formula & symmetry & case & method & remark & result \\
\hline
monoclinic GaInO$_4$Zn & P2/m & N–Si defect pair (N$_{\mathrm{O}}$–Si$_{\mathrm{Ga}}$), Ga and Zn ordered in rows, charge +1, spin 1/2, on the O site with 2 Ga and 2 Zn at a mean 2.03 Å, about C1 symmetry, nucleus: In with 6 O at 2.13 to 2.28 Å, 3.26 Å from the atom with the most spin & HSE06 & the sign means little, as η is near 1 & NQCC of ¹¹⁵In 170 MHz; asymmetry parameter of the electric-field-gradient (EFG) tensor 0.93 \\
bixbyite In$_2$O$_3$ & Ia$\bar{3}$ & Ga atom occupying an In lattice site (Ga$_{\mathrm{In}}$), charge +1, spin 1/2, on the In site with 6 O at a mean 2.18 Å, about C1 symmetry, nucleus: In with 6 O at 2.11 to 2.26 Å, 4.81 Å from the atom with the most spin & PBEsol on HSE06 geometries & - & NQCC of ¹¹⁵In -155 MHz; integrated spin magnetization in the atom's Voronoi volume 0.001 electrons \\